We ran DFT (LDA) on HfTi2Ga4 [Immm] and found that its D(E) averaged from about 0.2 eV below to about 0.2 eV above E_F is 0.486 states/eV per atom.

We ran DFT-PBEsol on YBi [Pm-3m, no. 221] and found that its D(E) averaged from about 0.2 eV below to about 0.2 eV above E_F is 1.094 states/eV per atom.

We ran SCAN on Cr6IrRh [Pm-3, no. 200] and found that its D(E) averaged from about 0.2 eV below to about 0.2 eV above E_F is 1.344 states/eV per atom.

We ran DFT-PBEsol on Nb3V3Fe2 [Fmmm, no. 69] (Fmmm chemical order, 75% hetero-pairs) and found that its D(E) averaged from about 0.2 eV below to about 0.2 eV above E_F is 0.711 states/eV per atom.

We ran DFT-r2SCAN on RhCu6 [R-3m, no. 166] and found that its D(E) averaged from about 0.2 eV below to about 0.2 eV above E_F is 0.346 states/eV per atom.

We ran HSEsol on HfSnPtTe6 [P3m1, no. 156] and found that its D(E) averaged from about 0.2 eV below to about 0.2 eV above E_F is 0.199 states/eV per atom.

We ran DFT-PBEsol on Hf6RhPb2 [P-62m, no. 189] and found that its D(E) averaged from about 0.2 eV below to about 0.2 eV above E_F is 0.817 states/eV per atom.

When Eu2ZnH6 [P-3m1, no. 164] is calculated with PBEsol+U+SOC, the D(E) averaged from about 0.2 eV below to about 0.2 eV above E_F is 0.008 states/eV per atom, the maximum spin magnetic moment on a single atom is 6.690 μ_B and the maximum magnitude of the site-projected orbital moment is 0.036 μ_B.